Computed values

[RPBE] ordered Hf₀.₅Zr₀.₅N (P4/mmm): V/N = 12.1 Å3/atom